Calculated properties

(0001) graphite surface, one impact of a neutral 36 eV Ar atom, incident along the normal, aimed at a point 0.1 Å from the highest C atom, on a line that passes 0.10 Å from C at the top and 1.36 Å from C at the top, slab at 0 K, depths below the host's highest atom, negative above it | r2SCAN molecular dynamics (remark: one trajectory, not a mean) | depth of the impinging particle after 1 fs of simulation time -3.42 angstrom | depth of the impinging particle after 5.9 fs of simulation time -2.77 angstrom | depth of the impinging particle after 10.9 fs of simulation time -2.12 angstrom | depth of the impinging particle after 16.2 fs of simulation time -1.48 angstrom | depth of the impinging particle after 21.7 fs of simulation time -0.99 angstrom | depth of the impinging particle after 24.6 fs of simulation time -0.82 angstrom
bare W(100), one impact of a neutral 15 eV He atom, incident along the normal, on a line that passes 1.36 Å from W at the top and 1.23 Å from W 1.5 Å below the top, slab at 0 K, depths below the host's highest atom, negative above it | r2SCAN molecular dynamics (remark: one trajectory, not a mean) | depth of the impinging particle after 0.5 fs of simulation time -3.22 angstrom | depth of the impinging particle after 2.9 fs of simulation time -2.57 angstrom | depth of the impinging particle after 5.3 fs of simulation time -1.92 angstrom | depth of the impinging particle after 7.8 fs of simulation time -1.27 angstrom | depth of the impinging particle after 10.4 fs of simulation time -0.63 angstrom | depth of the impinging particle after 13.3 fs of simulation time 0.00 angstrom
bare m-HfO₂(1̄11) surface, one impact of a neutral 25 eV Ar atom, incident along the normal, aimed at a point 0.1 Å from the highest atom, which is O, on a line that passes 0.10 Å from O at the top and 1.82 Å from Hf 0.9 Å below the top, slab at 0 K, depths below the host's highest atom, negative above it | r2SCAN molecular dynamics (remark: one trajectory, not a mean) | depth of the impinging particle after 77.5 fs of simulation time -0.74 angstrom | depth of the impinging particle after 117.6 fs of simulation time -1.16 angstrom | depth of the impinging particle after 158.2 fs of simulation time -1.69 angstrom | depth of the impinging particle after 197.2 fs of simulation time -2.24 angstrom | depth of the impinging particle after 236.2 fs of simulation time -2.78 angstrom
Br/Si(100)-(2×1) (two Br per dimer, one on each atom), one impact of a neutral 15 eV Ar atom, incident along the normal, aimed at a point 0.1 Å from the highest atom, which is Br, on a line that passes 0.10 Å from Br 2.1 Å above the top and 0.70 Å from Si at the top, slab at 0 K, depths below the host's highest atom, negative above it | r2SCAN molecular dynamics (remark: one trajectory, not a mean) | depth of the impinging particle after 1.3 fs of simulation time -5.99 angstrom | depth of the impinging particle after 8.9 fs of simulation time -5.34 angstrom | depth of the impinging particle after 16.6 fs of simulation time -4.69 angstrom | depth of the impinging particle after 24.8 fs of simulation time -4.05 angstrom | depth of the impinging particle after 33 fs of simulation time -3.66 angstrom | depth of the impinging particle after 48.1 fs of simulation time -3.93 angstrom
bare Pt(111) surface, one impact of a neutral 4 eV Xe atom, θi = 45° from the normal, impact parameters b1 = 1.09 Å and b2 = 1.00 Å (both top-layer Pt), Ts = 0 K, depth = 0 at the topmost host atom, negative above | r2SCAN molecular dynamics (remark: one trajectory, not a mean) | depth of the impinging particle after 1.3 fs of simulation time -4.35 angstrom | depth of the impinging particle after 27.2 fs of simulation time -3.90 angstrom | depth of the impinging particle after 53.7 fs of simulation time -3.43 angstrom | depth of the impinging particle after 80.2 fs of simulation time -2.97 angstrom | depth of the impinging particle after 107.4 fs of simulation time -2.52 angstrom | depth of the impinging particle after 136.6 fs of simulation time -2.14 angstrom
structurally reorganized variant of NH₂- and NH-bearing amorphous Si₃N₄, one impact of a neutral 35 eV Ar atom, incident along the normal, aimed at a point 0.1 Å from the middle of the widest gap between the top atoms, on a line that passes 1.87 Å from H 2.1 Å below the top and 0.54 Å from N 3.1 Å below the top, slab at 0 K, depths below the host's highest atom, negative above it | r2SCAN molecular dynamics (remark: the slab is thin for this impact; one trajectory, not a mean; a learned potential made the glass) | depth of the impinging particle after 42.4 fs of simulation time 3.13 angstrom | depth of the impinging particle after 96.5 fs of simulation time 4.20 angstrom | depth of the impinging particle after 208.5 fs of simulation time 3.14 angstrom | depth of the impinging particle after 254.4 fs of simulation time 2.14 angstrom | depth of the impinging particle after 313.1 fs of simulation time 0.46 angstrom
amorphous SiO₂ (1.4 free OH nm⁻²), one impact of a neutral 25 eV Ar atom, incident along the normal, on a line that passes 1.52 Å from O 3.6 Å below the top and 1.12 Å from O 6.3 Å below the top, slab at 0 K, depths below the host's highest atom, negative above it | r2SCAN molecular dynamics (remark: one trajectory, not a mean; a learned potential made the glass) | depth of the impinging particle after 517.5 fs of simulation time -2.40 angstrom
bare Cu(111), one impact of a neutral 25 eV Ar atom, incident along the normal, aimed at a point 0.1 Å from the highest Cu atom, on a line that passes 0.10 Å from Cu at the top and 1.36 Å from Cu 2.1 Å below the top, slab at 0 K, depths below the host's highest atom, negative above it | r2SCAN molecular dynamics (remark: one trajectory, not a mean) | depth of the impinging particle after 46.7 fs of simulation time -1.67 angstrom | depth of the impinging particle after 62.3 fs of simulation time -2.24 angstrom | depth of the impinging particle after 78.6 fs of simulation time -2.87 angstrom | depth of the impinging particle after 94.9 fs of simulation time -3.50 angstrom